With WC, we obtain for Au2Al2SeS3 (Cm) a conduction-band effective mass of 0.52 m0.

Calculations on YSAt (P21/m) with HSE yield a conduction-band effective mass of 1.12 m0.

With r²SCAN+D3(BJ)-ATM, we obtain for Rb3Ag2I5 (Immm) a conduction-band effective mass of 0.31 m0.

With mBEEF, we obtain for the barium strontium oxide BaSr2O3 (Cmcm) a conduction-band effective mass of 0.76 m0.